Computed values

When P_Si in Ge5Si (space group Cm) (+1.5% biaxial strain in the (11-20) plane (cubic {110}), 1 in 4 substituted) is calculated with PET-MAD-S 1.6 (machine-learned potential), the ΔE_sub is 0.41 eV.
We ran LDA on an ultrathin sheet of α-stannous oxide (space group P4/nmm) (thickness of 5 layers) and found that its cleaving energy is 0.56 J m⁻².